Calculations on Ti transport along the Σ11 (332)/[1-10] symmetric tilt grain boundary in face-centred cubic Al with RPBE (remark: the same calculation in r2SCAN missed its lab check; may depend on the cell's width) yield a titanium interstitial or interstitialcy migration barrier in the [1-10] direction of 0.90 eV.